Simulation summary

Au2KCs3P2 (Pm) (constrained to the Cs3KAg2P2 lattice) was studied in PBEsol+D3, where its computed band-gap energy equals 0.66 eV.

Within hybrid DFT (HSE06), ZnCd5Te4Se2 (Cm) is found to have an average distance from Te to its 4 nearest neighbors of 2.802 Å.

CuNiO2 (C2/m) (+0.5% biaxial strain in the (001) plane) was studied in N12, where its density of states within about 0.2 eV of the Fermi energy equals 0.316 states/eV per atom, its Fermi-surface average of v_F equals 2.428 10⁵ m/s, its spin polarization ratio near the Fermi energy equals 89.94 %, its largest atomic spin magnetic moment equals 1.055 μ_B, its total energy per atom referenced to zero strain equals 0.244 meV atom⁻¹ and its mean biaxial stress (tension positive) equals 1.177 GPa.

InHfS2 (R-3m) was studied in DFT-PBEsol, where its elastic stiffness constant C13 equals 6.03 GPa, its elastic stiffness constant C33 equals 97.34 GPa, its elastic stiffness constant C44 equals 2.36 GPa, its polarization-averaged intraband plasma energy equals 4.492 eV, its intraband plasma frequency ω_p (E ∥ ab) equals 5.249 eV and its c-axis unscreened plasma energy equals 2.333 eV.